Calculated properties

When tetragonal Ba₂YCu₃O₆ is calculated with HSE06, the high-frequency dielectric constant is 4.56, the refractive index n is 2.14, the Δn is 0.197, the optical reflectivity at photon energies below E_g is 0.131 and the electronic polarizability is 22.8 Å³ per formula unit.
We ran HSE06 on PdSb2O6 (P-31m) and found that its high-frequency dielectric constant is 4.48, its refractive index n is 2.12, its Δn is 0.095, its optical reflectivity at photon energies below E_g is 0.128 and its electronic polarizability is 14.2 Å³ per formula unit.
We ran HSE06 on NaLaMgTeO6 (P21/m) and found that its high-frequency dielectric constant is 3.45, its refractive index n is 1.86, its Δn is 0.057, its optical reflectivity at photon energies below E_g is 0.090 and its electronic polarizability is 13.0 Å³ per formula unit.
When VPS₄ (C2/m, No. 12) is calculated with HSE06, the high-frequency dielectric constant is 6.22, the refractive index n is 2.49, the Δn is 0.732, the optical reflectivity at photon energies below E_g is 0.183 and the electronic polarizability is 18.7 Å³ per formula unit.
When CaTiF₅ (C2/c, No. 15) is calculated with r2SCAN+U and HSE06, the high-frequency dielectric constant is 2.09, the lattice contribution to the permittivity ε_latt is 4.55, the refractive index n is 1.44, the Δn is 0.025, the optical reflectivity at photon energies below E_g is 0.033 and the electronic polarizability is 6.64 Å³ per formula unit.
When V₂MoO₈ (Cm, No. 8) is calculated with HSE06, the high-frequency dielectric constant is 5.13, the refractive index n is 2.27, the Δn is 0.518, the optical reflectivity at photon energies below E_g is 0.150 and the electronic polarizability is 19.7 Å³ per formula unit.
We ran r2SCAN and r2SCAN+rVV10 on HfTiS₆ (Pm, No. 6) and found that its high-frequency dielectric constant is 8.14, its lattice contribution to the permittivity ε_latt is 3.54, its refractive index n is 2.85, its Δn is 0.761, its optical reflectivity at photon energies below E_g is 0.231 and its electronic polarizability is 26.3 Å³ per formula unit.
When K₃Ti₂Br₉ (P2₁, No. 4) is calculated with HSE06, the high-frequency dielectric constant is 3.31, the refractive index n is 1.82, the Δn is 0.046, the optical reflectivity at photon energies below E_g is 0.085 and the electronic polarizability is 44.9 Å³ per formula unit.
When PdGeSe₃ (C2/m, No. 12) is calculated with r2SCAN and r2SCAN+rVV10, the high-frequency dielectric constant is 9.13, the lattice contribution to the permittivity ε_latt is 0.97, the refractive index n is 3.02, the Δn is 0.711, the optical reflectivity at photon energies below E_g is 0.253 and the electronic polarizability is 21.3 Å³ per formula unit.
When Zn₈TeSe₇ (F4̄3m, No. 216) is calculated with r2SCAN, the high-frequency dielectric constant is 6.63, the lattice contribution to the permittivity ε_latt is 3.10, the refractive index n is 2.57, the Δn is 0.000, the optical reflectivity at photon energies below E_g is 0.194 and the electronic polarizability is 58.4 Å³ per formula unit.
When La₃Y₅O₁₂ (P1, No. 1) is calculated with HSE06, the high-frequency dielectric constant is 3.64, the refractive index n is 1.91, the Δn is 0.003, the optical reflectivity at photon energies below E_g is 0.097 and the electronic polarizability is 36.2 Å³ per formula unit.
We ran r2SCAN+rVV10 and HSE06 on NpBr₃ (P6₃/m, No. 176) and found that its high-frequency dielectric constant is 4.48, its lattice contribution to the permittivity ε_latt is 5.21, its refractive index n is 2.12, its Δn is 0.066, its optical reflectivity at photon energies below E_g is 0.128 and its electronic polarizability is 15.3 Å³ per formula unit.
We ran r2SCAN+U and PBEsol+U on Cr₃(PO₄)₂ (P2₁/c, No. 14) and found that its high-frequency dielectric constant is 3.53, its lattice contribution to the permittivity ε_latt is 3.97, its refractive index n is 1.88, its Δn is 0.049, its optical reflectivity at photon energies below E_g is 0.093 and its electronic polarizability is 16.7 Å³ per formula unit.
We ran r2SCAN and r2SCAN+rVV10 on Cu₂CrS₄ (I4̄2m, No. 121) and found that its high-frequency dielectric constant is 8.98, its lattice contribution to the permittivity ε_latt is 0.57, its refractive index n is 3.00, its Δn is 0.534, its optical reflectivity at photon energies below E_g is 0.250 and its electronic polarizability is 23.5 Å³ per formula unit.
We ran r2SCAN and r2SCAN+rVV10 on WMo₃S₈ (P6̄m2, No. 187) and found that its high-frequency dielectric constant is 11.5, its lattice contribution to the permittivity ε_latt is 0.07, its refractive index n is 3.38, its Δn is 1.402, its optical reflectivity at photon energies below E_g is 0.296 and its electronic polarizability is 40.3 Å³ per formula unit.
When Ba₂ScAlSe₅ (Cmc2₁, No. 36) is calculated with HSE06, the high-frequency dielectric constant is 5.60, the refractive index n is 2.37, the Δn is 0.098, the optical reflectivity at photon energies below E_g is 0.165 and the electronic polarizability is 36.3 Å³ per formula unit.
We ran r2SCAN on InGaS₃ (P6₁, No. 169) and found that its high-frequency dielectric constant is 5.43, its lattice contribution to the permittivity ε_latt is 4.20, its refractive index n is 2.33, its Δn is 0.035, its optical reflectivity at photon energies below E_g is 0.160 and its electronic polarizability is 17.0 Å³ per formula unit.
We ran PBEsol+U on double perovskite Sr₂NiMoO₆ (I4/m, No. 87) and found that its high-frequency dielectric constant is 5.38, its lattice contribution to the permittivity ε_latt is 17.2, its refractive index n is 2.32, its Δn is 0.002, its optical reflectivity at photon energies below E_g is 0.158 and its electronic polarizability is 17.1 Å³ per formula unit.
When MgTiIr₂ (Fm3̄m, No. 225) is calculated with HSE06, the high-frequency dielectric constant is 46.0, the refractive index n is 6.78, the Δn is 0.000, the optical reflectivity at photon energies below E_g is 0.552 and the electronic polarizability is 13.0 Å³ per formula unit.
We ran HSE06 on Sr₂InAlS₅ (Cmc2₁, No. 36) and found that its high-frequency dielectric constant is 5.05, its refractive index n is 2.25, its Δn is 0.081, its optical reflectivity at photon energies below E_g is 0.148 and its electronic polarizability is 28.8 Å³ per formula unit.
We ran r2SCAN on SrGeOSe2 (P212121) and found that its high-frequency dielectric constant is 4.61, its lattice contribution to the permittivity ε_latt is 5.44, its refractive index n is 2.15, its Δn is 0.180, its optical reflectivity at photon energies below E_g is 0.133 and its electronic polarizability is 16.2 Å³ per formula unit.
We ran r2SCAN on Ba₂HoTaO₆ (I4/m, No. 87) and found that its high-frequency dielectric constant is 4.28, its lattice contribution to the permittivity ε_latt is 32.1, its refractive index n is 2.07, its Δn is 0.007, its optical reflectivity at photon energies below E_g is 0.121 and its electronic polarizability is 18.7 Å³ per formula unit.
When monoclinic perovskite LaVO₃ is calculated with HSE06, the high-frequency dielectric constant is 5.09, the refractive index n is 2.26, the Δn is 0.104, the optical reflectivity at photon energies below E_g is 0.149 and the electronic polarizability is 8.36 Å³ per formula unit.
We ran HSE06 on SrMn₃(P₂O₇)₂ (P2₁/c, No. 14) and found that its high-frequency dielectric constant is 2.78, its refractive index n is 1.67, its Δn is 0.022, its optical reflectivity at photon energies below E_g is 0.062 and its electronic polarizability is 24.0 Å³ per formula unit.